* TaV5W4 (space group P4/mmm, No. 123): DFT-r2SCAN formation energy -0.1 eV per atom